Within r2SCAN meta-GGA, the (100) facet of tetragonal ordered W0.8Mo0.2 (I4/m, tetragonal) (7.0 Å slab) is found to have a γ_surf of 3.92 J/m².
Within DFT-LDA, the (0001) facet of hexagonal Pd2Sn3 (P6_3/mmc, hexagonal) (13.0 Å slab) is found to have a γ_surf of 0.99 J/m².
Within PET-OMat-S (machine-learned potential), the (110) facet of tetragonal Mg5Hf3 (P4/mmm, tetragonal) (6.6 Å slab) is found to have a γ_surf of 1.12 J/m².
The (11-20) facet of rhombohedral InGa3BP5 (R3m, rhombohedral) (7.6 Å slab) was studied in r2SCAN meta-GGA, where its γ_surf equals 0.59 J/m².
The (001) surface of Pb4CdS5 (I4/m) (8.8 Å film) was studied in MS-PBEl (remark: doubtful: it includes the strain energy of another functional's geometry), where its γ_surf equals 0.18 J/m².
The (110) facet of monoclinic SrV2O6 (C2/m, monoclinic) (10.0 Å slab) was studied in r2SCAN meta-GGA (remark: doubtful: the cells may differ in a second way, such as a distortion that only some of them made, so their differences needn't come from the stated change), where its γ_surf equals 0.51 J/m².
Within optB88-vdW, the (11-20) surface of CoAuIn3 (P3m1) (4.5 Å film) (remark: doubtful: it includes the strain energy of another functional's geometry) is found to have a γ_surf of 0.85 J/m².
Within MACE-MPA-0 (machine-learned potential), the (110) facet of tetragonal Pt3Zn2 (P4/mmm, tetragonal) (4.0 Å slab) is found to have a γ_surf of 1.54 J/m².